Crystal; Symmetry; Method; Result
CaRhCu; No. 74; r2SCAN, from the Fermi surface; mean plasma energy ħω_p 3.74 eV
YMgCo2Ni2(011) slab; No. 44; r²SCAN; surface energy per unit area 1.74 J m⁻²